First-principles data

transition-state theory on optB88-vdW//r2SCAN+rVV10 predicts that the reaction MeSH → CH3S* + H* (by C-H scission; MeSH = methanethiol) on bare (0001) face of ruthenium (10 Pa gas pressure, 1.01 nm² cell) (remark: r2SCAN+rVV10 missed its lab check on sticking probabilities; with estimated vibrations) has a log10 of the surface reaction rate constant relative to the adsorbed state, k in s⁻¹, T = 250 °C of 6.5.